DFT results

Crystal  Space group  Case  Theory  Remark  Vacuum work function [eV]
D024 TiPd₃ (0001) surface  P6₃/mmc  11.3 Å film  DFT-LDA  -  5.2
ordered NiSi₀.₅Ge₀.₅ (010) surface  Pmc2₁  5.6 Å film  DFT (PBE)  -  4.1
PbGe (110) surface  F4̄3m  6.8 Å film  DFT (PBE)  -  4.5
CrB-type CaSi (001) surface  -  9.7 Å film  revPBE+D3(BJ)  -  3.4
ordered PdSi₀.₅Ge₀.₅ (010) surface  Pmc2₁  6.2 Å film  DFT (PBE)  -  4.3
ScTaGa₂As₂ (110) surface  F222  6.6 Å film  PBE+rVV10L  -  4.2
GeSb₂Se₄  R3m  atomically thin sheet, 2 layers  rev-vdW-DF2  doubtful  5.8
RuAl (001) surface  P2₁3  7.1 Å film  DFT-LDA  -  4.7
orthorhombic PdSi (010) surface  -  8.7 Å film  DFT (PBE)  -  4.7
Fe  -  thin (110)-oriented layer, about 10 Å thick, with Ru for the outermost Fe  DFT (PBE)  -  5.1
FeNiB₂ (100) surface  Pmn2₁  4.6 Å film  r2SCAN meta-GGA  doubtful  5.1
1T-TiSe₂  -  atomically thin sheet, 1 layer  optB86b-vdW  -  5.4